Calculated properties

[HSEsol] Sr2Ti3O8 [C2/m, no. 12]: calculated least direct gap = 4.73 eV, calculated band gap with spin-orbit coupling = 4.56 eV, density = 4.42 g/cm³, energy above competing phases = 44 meV/atom
[hybrid DFT (HSE06)] TlLaTe4 [P4/nbm]: calculated least direct gap = 1.69 eV